Calculated properties

Formula; Symmetry; Method; Result
Hf₂CS MAX phase; #194; r2SCAN; "Im ε_inter at ħω = 3 eV 8.8; Im ε_inter at ħω = 5 eV 6.8"
Ba2PdPtGa6; R-3m; r2SCAN; "Im ε_inter at ħω = 3 eV 13; Im ε_inter at ħω = 5 eV 5.6"
Ca3Cu2Ge4; C2/m; r2SCAN; "Im ε_inter at ħω = 0.5 eV 23; Im ε_inter at ħω = 0.75 eV 23; Im ε_inter at ħω = 1 eV 18; Im ε_inter at ħω = 1.25 eV 14; Im ε_inter at ħω = 1.5 eV 14; Im ε_inter at ħω = 2 eV 12"
Al₃Au₈La₃; #12; r2SCAN; "Im ε_inter at ħω = 3 eV 8.8; Im ε_inter at ħω = 5 eV 7.7"
Ga₃RuY₂; #166; r2SCAN; "Im ε_inter at ħω = 3 eV 14; Im ε_inter at ħω = 5 eV 9.7"
PtCoLa₄; #15; r2SCAN; "Im ε_inter at ħω = 0.5 eV 84; Im ε_inter at ħω = 0.75 eV 45; Im ε_inter at ħω = 1 eV 30; Im ε_inter at ħω = 1.25 eV 23; Im ε_inter at ħω = 1.5 eV 20; Im ε_inter at ħω = 2 eV 18"
Au₈PtPd₂; #12; r2SCAN; "Im ε_inter at ħω = 3 eV 10; Im ε_inter at ħω = 5 eV 5.0"
Ir₄RhLa₂Ge₃; #115; r2SCAN; "Im ε_inter at ħω = 3 eV 14; Im ε_inter at ħω = 5 eV 9.0"
MnPd2Ag; I4/mmm; r2SCAN; "Im ε_inter at ħω = 3 eV 12; Im ε_inter at ħω = 5 eV 4.9"
Zn₅AgCu₂Mg₂; #127; r2SCAN; "Im ε_inter at ħω = 3 eV 7.1; Im ε_inter at ħω = 5 eV 3.1"
Y8ZnAs3Te4; R-3m; r2SCAN+rVV10; "Im ε_inter at ħω = 0.5 eV 44; Im ε_inter at ħω = 0.75 eV 30; Im ε_inter at ħω = 1 eV 17; Im ε_inter at ħω = 1.25 eV 9.3; Im ε_inter at ħω = 1.5 eV 5.6; Im ε_inter at ħω = 2 eV 4.5"
Rh₂NiMo; #59; r2SCAN; "Im ε_inter at ħω = 3 eV 33; Im ε_inter at ħω = 5 eV 8.9"